First-principles data

TaTi2SiC4 (space group P3m1, No. 156), N at the C position (next to 3 Si and 1 Ta), 1 in 16 by HSE06 -> density of states within about 0.4 eV of the Fermi level 0.139 states/eV per atom
Ca2LaAl9 (space group C2/m, No. 12) by HSE06 -> density of states within about 0.4 eV of the Fermi level 0.366 states/eV per atom
VTiCN (space group R3m), neutral C interstitial, 32-atom cell by r2SCAN -> density of states within about 0.4 eV of the Fermi level 0.419 states/eV per atom
Mo3VSe8 (space group Pmm2), neutral Se vacancy (site 2 of 4), 24-atom cell by rMS-RPBEl (remark: doubtful: the cells may be in different spin or electronic states, so their differences needn't come from the stated change) -> density of states within about 0.4 eV of the Fermi level 0.242 states/eV per atom